Computed values

Crystal; Symmetry; System; Theory; Remark; Highest phonon wavenumber at q = 0 (without LO–TO splitting) [1/cm]
InGa4As5; R3m, No. 160; -; r²SCAN; without LO-TO splitting; 275
HgZn7S6Se2; P3m1, No. 156; -; r²SCAN; without LO-TO splitting; 337
Hf3ZrSe8; P2/m, No. 10; -; PBEsol; "doubtful: it relaxed to a cell whose proportions differ from the given one's by over 8%; without LO-TO splitting"; 261
NiSn; P63/mmc, No. 194; with the lattice vectors of IrSn; r²SCAN; without LO-TO splitting; 161
K2V2Br5Cl; Amm2, No. 38; -; r²SCAN; "not the ground state; without LO-TO splitting"; 298
Sr2GeO4; I4/mmm, No. 139; -; r2SCAN+D3(BJ)-ATM; without LO-TO splitting; 624
Sc4HfCu; P4/mmm; -; PBEsol; without LO-TO splitting; 204
TiPtZn; P4/nmm, No. 129; -; PET-MAD-S 1.6 (machine-learned potential); without LO-TO splitting; 263
Hf2V3Co; R-3m, No. 166; +1% [11-20] uniaxial strain; SevenNet-0 (machine-learned potential); without LO-TO splitting; 245
LiCaBi; P63mc, No. 186; -; PBEsol; without LO-TO splitting; 291
TiIr7; Fm-3m, No. 225; under biaxial strain of -2% in the (001) plane; HSE06; without LO-TO splitting; 235
rock-salt SnSe; -; -3% [111] uniaxial strain; optPBE-vdW; without LO-TO splitting; 30
Cu2Al2Se3Te; C2; -; PET-MAD-S 1.6 (machine-learned potential); without LO-TO splitting; 350
BeZn2SSe2; Imm2, No. 44; -; PBEsol; without LO-TO splitting; 525
NbCd2; P6/mmm, No. 191; -; PBEsol; without LO-TO splitting; 191
La2NiTe; R-3m, No. 166; with the lattice vectors of La2PtTe; PBEsol; without LO-TO splitting; 137